DFT-r2SCAN run on Ti3W6Co (P4/mmm) finished: density ρ = 14.07 g/cm^3, energy above the convex hull of competing phases = 52 meV atom⁻¹, cohesive energy Ec = 6.75 eV/atom, N(EF) = 0.50 per eV per atom
DFT-r2SCAN run on Cs5Ge2TeS6 (C2/m) finished: density ρ = 3.43 g/cm^3, energy above the convex hull of competing phases = 28 meV atom⁻¹, cohesive energy Ec = 3.34 eV/atom